First-principles data

| Crystal | Symmetry | Method | Result |
|---|---|---|---|
| LaPTe | P21/m | r2SCAN+rVV10 | nearest neighbours (P–P) 2.41 Å; nearest neighbours (La–P) 2.97 Å; nearest neighbours (La–Te) 3.20 Å |
| 1T-titanium ditelluride | - | r2SCAN+rVV10 | nearest neighbours (Ti–Te) 2.77 Å |
| C14 Laves phase ErTc2 | - | r²SCAN | nearest neighbours (Tc–Tc) 2.58 Å; nearest neighbours (Er–Tc) 3.12 Å |
| Fe2LiNaP2 | P4mm | r²SCAN | nearest neighbours (Fe–P) 2.32 Å; nearest neighbours (Na–P) 2.80 Å; nearest neighbours (Li–P) 2.81 Å |
| AgBa3Sr | P21/m | r²SCAN | nearest neighbours (Sr–Ag) 3.22 Å; nearest neighbours (Ba–Ag) 3.39 Å |
| Ag2KSb2 | C2/m | r2SCAN+rVV10 | nearest neighbours (Ag–Sb) 2.81 Å; nearest neighbours (K–Ag) 3.49 Å |
| CrFeMn | P3m1 | r²SCAN | nearest neighbours (Cr–Fe) 2.47 Å; nearest neighbours (Cr–Mn) 2.50 Å |
| Sc2Pt5Ga | Pbam | r²SCAN | nearest neighbours (Pt–Ga) 2.63 Å; nearest neighbours (Sc–Pt) 2.74 Å |
| CuNbPd6 | P4/mmm | r²SCAN | nearest neighbours (Nb–Pd) 2.74 Å; nearest neighbours (Pd–Pd) 2.74 Å; nearest neighbours (Pd–Cu) 2.75 Å |
| BaLaSb2Te6 | P21/c | r2SCAN+rVV10 | nearest neighbours (Sb–Te) 2.87 Å; nearest neighbours (Te–Te) 2.92 Å; nearest neighbours (La–Te) 3.25 Å; nearest neighbours (Ba–Te) 3.45 Å |
| Tl6TaCl12 | R-3 | r2SCAN+rVV10 | nearest neighbours (Ta–Cl) 2.36 Å; nearest neighbours (Tl–Cl) 2.90 Å |
| AgCsMgS2 | Cmme | r2SCAN+rVV10 | nearest neighbours (Ag–S) 2.37 Å; nearest neighbours (Mg–S) 2.46 Å; nearest neighbours (Cs–S) 3.56 Å |
| PbSrTe2 | P4/mmm | r2SCAN+rVV10 | nearest neighbours (Pb–Te) 3.29 Å; nearest neighbours (Sr–Te) 3.29 Å |
| TiNb2As | I-4 | r²SCAN | nearest neighbours (Ti–As) 2.59 Å; nearest neighbours (Nb–As) 2.60 Å |
| Cu3K2S5U | Cmcm | r²SCAN | nearest neighbours (Cu–S) 2.32 Å; nearest neighbours (U–S) 2.64 Å; nearest neighbours (K–S) 3.22 Å |
| AuSTe2 | P-1 | r2SCAN+rVV10 | nearest neighbours (Te–S) 2.51 Å; nearest neighbours (Au–Te) 2.66 Å |
| CoRhTi2 | P4/mmm | r²SCAN | nearest neighbours (Ti–Co) 2.64 Å; nearest neighbours (Ti–Rh) 2.64 Å |
| BiCoSn4 | C2/c | r²SCAN | nearest neighbours (Co–Sn) 2.64 Å; nearest neighbours (Sn–Bi) 3.19 Å |
| Br8Ga2Pb | C2/m | r2SCAN+rVV10 | nearest neighbours (Ga–Br) 2.29 Å; nearest neighbours (Pb–Br) 3.03 Å |
| CMn2 | P-31m | r²SCAN | nearest neighbours (Mn–C) 1.98 Å |
| LiPb2OsO6 | P21/c | r²SCAN | nearest neighbours (Os–O) 1.89 Å; nearest neighbours (Li–O) 2.15 Å; nearest neighbours (Pb–O) 2.46 Å |
| FeMnO8P2 | Pmc21 | r2SCAN+U | nearest neighbours (P–O) 1.51 Å; nearest neighbours (Mn–O) 1.86 Å; nearest neighbours (Fe–O) 1.92 Å |
| Hf5MoZn4 | P4/mmm | r²SCAN | nearest neighbours (Hf–Mo) 2.82 Å; nearest neighbours (Hf–Zn) 2.85 Å |
| ScZr | Pnma | r²SCAN | nearest neighbours (Sc–Sc) 3.18 Å; nearest neighbours (Sc–Zr) 3.18 Å |